Computed values

LDA run on Mg₂CdSc₆In₃ (No. 12) (remark: doubtful: it includes the strain energy of another functional's geometry) finished: energy of mixing from MgSc2In and CdSc2In in the P4/mmm structure = 6.875 meV/atom